Simulation summary

Crystal; Space group; System; Method; Result
CeIrIn₅; P4/mmm, #123; 193Ir Mössbauer spectrum; DFT-r2SCAN; Mössbauer quadrupole splitting of iridium 0.12 mm/s
Y₃Au₄Ge₄; Immm, #71; 197Au Mössbauer spectrum; DFT-r2SCAN; "Mössbauer quadrupole splitting of gold -1.04 mm/s; EFG Vzz (Au) -8.77 ×10²¹ V/m²; asymmetry parameter η of the Au EFG tensor 0.87"